Zn<sub>3</sub>BeTe<sub>4</sub> in I-42m (at a temperature of 300 K) was studied in r²SCAN+rVV10, where its median mean free path of heat-carrying phonons equals 380 nm, its median v<sub>g</sub> (heat carriers) equals 2.1 km/s and its median lifetime of the phonons responsible for heat conduction equals 170 ps.